{"formula": "bare Ru(0001) surface", "case": "band of the C-H stretch of CH3 bonded to N (the higher in wavenumber of 2 such; 2 modes per cell) at the reacting site before the step NMe2* + H* → HNMe2 (earlier: HNMe2 dissociates at a bond to H), in-plane cell area of 1.0 nm²", "xc": "r2SCAN+rVV10", "mean length of the bonds involved in the stretch [Å]": 1.099, "Cartesian spring constant between the bonded atoms along the internuclear axis [eV/Å²]": 28.4}
{"formula": "clean NiAl(110) surface with an adsorbed Ni_4 cluster", "case": "without surface reaction", "xc": "r2SCAN+rVV10", "remark": "this method missed its lab check; a larger cell may hold a lower, longer shape", "energy of the heaped or upright form less the flat-lying form [eV]": 0.65}
{"formula": "AlCl⁻ formation by electron attachment to gas-phase AlClBr with loss of a neutral bromine atom", "xc": "ωB97M-V//ωB97X-D3(BJ)", "remark": "not checked against measurements", "thermochemical threshold at 0 K [eV]": 2.09}
{"formula": "phosphorus substituting for nitrogen at the 180-degree domain wall on (11-20) in wurtzite AlN", "case": "armchair inversion domain wall, charge state q = 0, areal defect density 1/(107 Å²), flat-wall motion", "xc": "r2SCAN on r2SCAN+rVV10 geometries", "remark": "not checked against measurements", "activation energy for the domain wall to step through the defect (easier direction) [eV]": 1.850, "ΔE‡ of the domain-wall step through the defect, harder direction [eV]": 1.850, "overall energy barrier for the domain wall to pass the defect, easier direction [eV]": 2.248, "maximum cumulative energy rise as the domain wall passes the defect, harder direction [eV]": 2.248, "barrier to domain-wall motion in the defect-free reference, same wall area [eV]": 2.048}